First-principles data

At the GGA-PBE level, Sr2ZrNbO6 (P4/mmm) (initialized in the P4/mmm phase) shows an electronic DOS in a window of about ±0.2 eV centered on the Fermi energy of 0.257 states/eV per atom.
According to GGA-PBE, MgZnH2F2 (Cmmm) has a calculated VBM–CBM gap of 1.1 eV.
At the PBE+U level, Cs6Gd4Hg12Tl (Immm) shows a largest local spin magnetic moment μ_spin of 7.060 μB.
At the HSE06 hybrid DFT level, a sheet of TiSSe (at the lattice parameters of ZrSSe) shows a calculated minimum direct band gap of 0.989 eV.